First-principles data

Formula & Symmetry & Case & Theory & Remark & Result \\
\hline
Ti2Ni-type Hf2Co & - & r2SCAN structure & PBEsol + Boltzmann transport with a constant mean free path & the same calculation in r2SCAN missed its lab check & ordinary weak-field Hall coefficient at 295 K (negative if electron-like) -2.35 ×10⁻¹⁰ m³/C \\
glassy InGaZnO4 & - & Ga atom (bonded to 4 O at 1.80 to 1.89 Å) (the lower in coupling of 2 such), defect-free, quenched sample 7 & HSE06 on r2SCAN geometries & such values missed their lab check; a learned potential made the glass & quadrupole coupling C_Q of ⁷¹Ga -27.5 MHz \\
bixbyite indium(III) oxide & Ia-3 & Fe-for-In substitution (Fe_In), charge +2, spin 3/2, on the In site with 6 O at a mean 2.18 Å, about S6 symmetry, nucleus: O with 4 In at 2.10 to 2.27 Å, 4.04 Å from the atom with the most spin, mean of 6 alike & PBEsol on HSE06 geometries & - & isotropic ¹⁷O hyperfine coupling a -1.35 MHz; axial ¹⁷O hyperfine coupling b (A∥ = a + 2b) -0.87 MHz; quadrupole coupling eQVzz/h of ¹⁷O -1.62 MHz; net spin on the atom (in its Voronoi cell) 0.029 electrons \\
surface-bound NH on the (111) facet of platinum & - & 1.29 nm² cell & rev-vdW-DF2 & - & work function (7.0 per nm²) 3.26 eV; mean Bader charge per adsorbate (7.0 per nm²) -0.47 e; work function (14.8 per nm²) 2.32 eV; mean Bader charge per adsorbate (14.8 per nm²) -0.54 e \\
substitutional Ru on the Ta site in amorphous Ru50Ta50 & - & mean over sites & RPBE on r2SCAN geometries & not checked against measurements; a learned potential made the glass; only 2 sites gave a value & substitution energy (against bulk Ru and bulk Ta) 0.26 eV \\
an isolated pair of neutral Sc and Cu atoms & - & lowest electronic state found, relative to the separate atoms & scalar-relativistic LDA & not checked against measurements & interaction energy (1.1 Å apart) 42.48 eV; interaction energy (1.2 Å apart) 25.46 eV; interaction energy (1.3 Å apart) 14.93 eV; interaction energy (1.4 Å apart) 8.486 eV; interaction energy (1.5 Å apart) 4.529 eV; interaction energy (1.6 Å apart) 2.047 eV \\
non-crystalline SiO2 with 4.1 surface OH groups per square nanometer & - & reaction O-H* + Si(NCO)4 → O-Si(NCO)3* + HNCO, 1.45 nm² cell, gas at 10 Pa & transition-state theory on r2SCAN+rVV10 & this method missed its lab check on sticking probabilities; one patch of a glass that a learned potential made; the adsorbed and transition states count from slightly different forms of the surface; the slab has a lower form & log10 of the net rate per site in s⁻¹, ignoring competing reactions (150 °C) -5.6; log10 of the net rate per site in s⁻¹, ignoring competing reactions (250 °C) -5.3; log10 of the net rate per site in s⁻¹, ignoring competing reactions (350 °C) -5.0; log10 of the net rate per site in s⁻¹, ignoring competing reactions (450 °C) -4.8 \\
gas-phase dipolar dissociation e⁻ + RuBr2(CO)4 → RuBr2(CO)3⁻ + CO⁺ + e⁻ & - & - & ωB97M-V//ωB97X-D3(BJ) & not checked against measurements & thermochemical threshold energy at 0 K 12.64 eV \\
calcium-doped Hf0.5Zr0.5O2, monoclinic P21/c polymorph, 3.12% cation-site substitution, 1.56% of O sites vacant as compensation & - & clamped to the polar phase's (001) plane at +3% biaxial strain, in its own lowest orientation, one quasi-random Zr16Hf15CaO63 cell & r2SCAN+rVV10 & - & monoclinic angle 99.6 degrees; volume per cation site 35.38 Å³; mean in-plane stress (positive if tensile) 3.6 GPa \\
reaction Ru(acac)3* → Ru(CH3C(O)CC(CH3)O)(acac)2* + H* on Al-terminated RuAl(100) precovered with 1.2 acac per nm² & - & 1.61 nm² cell, acac: acetylacetonate & rev-vdW-DF2 & this method missed its lab check on clean surfaces' barriers; the barrier may be too high, as the path starts above the reactants' lowest state & activation barrier from the adsorbed reactant 2.27 eV; energy of the transition state less that on the clean surface, both relative to the gas 0.00 eV \\
the gas-phase dissociation SbOBr3 → SbBr3 + O & - & - & PBE0-D3(BJ)//ωB97X-D3(BJ) & not checked against measurements & bond dissociation energy at 0 K 2.25 eV \\
β-silicon nitride & - & C-for-Si substitution paired with H in an interstitial position (C_Si–H_i), charge 0, spin 1/2, about Cs symmetry, nucleus: Si with 4 N at 1.73 Å, 4.87 Å from the atom with the most spin, mean of 2 alike & DD-PBE0 on HSE06 geometries & this charge is never the stable one & net spin on the atom (in its Voronoi cell) 0.001 electrons \\
non-crystalline In–Ga–Zn oxide with [In]:[Ga]:[Zn] = 2:1:1 & - & O atom (bonded to 4 In; 3.02 Å from the defect) at interstitial H (charge +1; as a hydroxyl; nearest metals Zn at 2.5 Å, In at 2.6 Å, In at 2.7 Å, In at 2.9 Å and In at 3.2 Å) & r2SCAN meta-GGA & such values missed their lab check; a learned potential made the glass & quadrupole coupling C_Q of ¹⁷O 2.80 MHz; field-gradient asymmetry η 0.16 \\
wurtzite-structure AlN & - & (0001) film at +1% biaxial strain, single domain & r2SCAN+rVV10 & - & clamped-ion piezoelectric constant e33 -0.38 C/m²; internal-strain part of the piezoelectric constant e33 2.07 C/m²; clamped-ion elastic constant C33 453 GPa \\
CO2* → CO* + O* on the Al-terminated Al3Ti(110) surface & - & - & RPBE//rev-vdW-DF2 & - & activation barrier from the adsorbed reactant 0.11 eV; energy of the transition state relative to the gas-phase reactant 0.11 eV \\
clean Cu2O(111) surface & - & ordered monolayer of the thiol C7H8S (R-SH → RS* + H*, R = benzyl, H* on a surface anion), 4.84 molecules per nm², 3 per cell & rev-vdW-DF2 & not checked against measurements; a non-stoichiometric surface may be more stable; the molecules pull a cation off the surface, and may etch it & reaction energy per molecule (from the uncoated surface and the gas, negative if favourable) -2.00 eV; reaction energy per area (from the uncoated surface and the gas, negative if favourable) -9.7 eV/nm² \\